Computed values

## Nb₂Mo₂CN₃ [#10], uniaxial strain ε = -2% along [010]
PBE results
DOS near EF (about ±0.2 eV): 0.289 states/eV per atom
energy difference ΔE with respect to the unstrained lattice: 6.899 meV atom⁻¹
axial stress under uniaxial loading (tensile positive): -10.52 GPa

## ruthenium cobalt iridium silicide (RuCoIr₂Si₈) [#10], +3% uniaxial deformation along [010], cell otherwise fixed
PBE results
calculated Eg: 0.00 eV

## scandium aluminum nitride (ScAlN₂) [#123]
PET-MAD-S 1.6+D3(BJ) (machine-learned potential) results
heat of formation: -1.75 eV atom⁻¹

## scandium indium nitride (ScInN₂) [#129]
PBE results
remark: doubtful
static dielectric constant ε0: 53.7

## InCuSn2 [P-6m2], on the lattice of AuCuSn2
PBE results
avg. NN distance rNN: 2.635 Å
⟨dNN⟩ (In site, 8-fold coordination): 2.928 Å

## hafnium molybdenum phosphide (HfMoP₂) [#44], -2.4% uniaxial deformation along [001], cell otherwise fixed
SCAN results
DOS near EF (about ±0.2 eV): 0.153 states/eV per atom
avg. Fermi velocity vF: 3.338 10⁵ m/s

## In₂Ga₂SeTe₃ [#42]
r2SCAN+rVV10 results
calculated minimum direct band gap: 0.691 eV

## Zn₂SSe [#156], biaxial ε∥ = -2.4%, (0001) plane
PBEsol results
out-of-plane strain normal to (0001): 1.578 %